Compound; Case; Method; Remark; Result
gas-phase dissociation BMe3 → BMe2 + CH3; -; CCSD(T)//ωB97X-D3(BJ); not checked against measurements; bond dissociation energy at 0 K 4.40 eV
methylated a-SiO₂ slab modeling SiOCH, bearing 2.8 Si-CH₃ groups and 1.4 OH groups per nm²; reaction O-H* + Ta(NMe2)5 → O-Ta(NMe2)4* + HNMe2 (Ta(NMe2)5 = pentakis(dimethylamido)tantalum), 1.45 nm² cell, gas at 10 Pa; transition-state theory on rev-vdW-DF2//r²SCAN+rVV10; "this method missed its lab check on sticking probabilities; one patch of a glass that a learned potential made; the slab may have a lower form"; "log10 of the net rate per site in s⁻¹, ignoring competing reactions (150 °C) 4.1; log10 of the net rate per site in s⁻¹, ignoring competing reactions (250 °C) 4.0; log10 of the net rate per site in s⁻¹, ignoring competing reactions (350 °C) 3.9; log10 of the net rate per site in s⁻¹, ignoring competing reactions (450 °C) 3.4"
low-density amorphous InGaZnO₄ (4.75 g/cm³); Zn atom (bonded to 4 O at 1.93 to 2.04 Å), defect-free, quenched sample 4; HSE06 on r²SCAN geometries; "such values missed their lab check; a learned potential made the glass"; quadrupole coupling C_Q of ⁶⁷Zn 46.7 MHz
zinc- and silicon-codoped wurtzite GaN, with 16.7% and 16.7% of cation sites occupied, respectively; (0001) film at -2% biaxial strain, one quasi-random Ga32Zn8Si8N48 cell, single domain; r²SCAN+rVV10; this method missed its lab check; piezoelectric constant d33,f of a clamped film (along its normal) 1.18 pm/V
amorphous phase of In-Ga-Zn-O with 1:3:2 cation stoichiometry; O atom (neighbours Ga at 1.85 Å (which has 4 O), Ga at 1.89 Å (4 O), Ga at 1.96 Å (5 O)), defect-free, quenched sample 4, 1 eV broadening, energy scale calibrated to ZnO's measured peak; LAK with a full core hole on r²SCAN geometries; "such values missed their lab check; a learned potential made the glass"; "onset of the O K-edge absorption (where the cross-section reaches 0.25 Mb) 532.94 eV; centroid of the O K-edge absorption (over 528 to 548 eV) 538.73 eV; peak energy of the O K-edge absorption (1st of 2 peaks) 535.5 eV; peak energy of the O K-edge absorption (2nd of 2 peaks) 537.2 eV"
dissociation of adsorbed SiHN(C(CH₃)(NCH(CH₃)₂))(CH(CH₃)₂) into adsorbed iPr-amd and adsorbed SiH on Co/Si-terminated CoSi(100); iPr-amd: N,N'-diisopropylacetamidinate; optB88-vdW//rev-vdW-DF2; the same calculation in rev-vdW-DF2 missed its lab check; activation barrier from the adsorbed reactant 0.14 eV
the reaction SiCl2N(CH3)2* → SiClN(CH3)2* + Cl* on Si-terminated TiSi(210) (axes b < c < a); -; rev-vdW-DF2; -; "Si-Cl distance in the transition state (breaking bond) 2.65 Å; magnitude of the transition state's imaginary frequency (rigid slab) 100 cm-1; net Bader charge on the adsorbate in the transition state -0.79 e; zero-point correction to the forward barrier -0.01 eV"
aqueous equilibrium [Cu(C2H5O7P2)(H2O)4]⁻ ⇌ [Cu(C2H5O7P2)(OH)(H2O)2]²⁻ + H2O + H⁺; ligand, in any protonation state: 1-hydroxyethane-1,1-diphosphonate; r²SCAN-D4/SMD//B3LYP-D4 with no outer waters and a literature proton hydration energy; "the same calculation in ωB97M-V/SMD missed its lab check; the method's mean absolute error on like measurements is 4.0 log units"; pKa at 25 °C 5.7